Calculated properties

Task: estimate the PBEsol result for CuGaRbP2 (P-4m2).
Answer: theoretical band gap 0.00 eV

Q: What does HSEsol give for B6P5As (Cm)?
A: The theoretical band gap is 1.84 eV.

Task: estimate the PBE0@PBE result for HfOS (P2_13) (-0.75% biaxial strain in the (001) plane).
Answer: theoretical band gap 4.72 eV

Q: What does PBEsol give for LiAg3O2 (Ibam) (+2.25% biaxial strain in the (001) plane)?
A: The theoretical band gap is 0.73 eV.

Q: What does HSE06@PBE give for a sheet of SnSSe (remark: doubtful: the step to a band edge, which was taken from another method's bands, may not hold here)?
A: The theoretical band gap is 0.71 eV.

Task: estimate the revPBE result for C15 NaPt2 (Fd-3m) (at 2.5 GPa).
Answer: theoretical band gap 0.00 eV

Q: What does GLLB-SC give for α-LiH2N (at 2 GPa)?
A: The theoretical band gap is 6.68 eV.

Q: What does revPBE give for Si4C3Ge (Cm)?
A: The theoretical band gap is 0.00 eV.

Q: What does r2SCAN+rVV10 give for D022 VPt3 (I4/mmm) (remark: not the ground state)?
A: The theoretical band gap is 0.00 eV.

Q: What does HSE06 give for Ge3Si (C2/m) (+1% uniaxial strain along [001]) (remark: doubtful: the step to a band edge, which was taken from another method's bands, may not hold here)?
A: The theoretical band gap is 0.94 eV.

Q: What does PBEsol0 give for Hg3CdSe4 (P-43m) (-1.5% biaxial strain in the (001) plane)?
A: The theoretical band gap is 0.00 eV.

Q: What does PBE give for Sn2GeSiO8 (P2/m) (-3% biaxial strain in the (001) plane, other dimensions held)?
A: The theoretical band gap is 2.42 eV.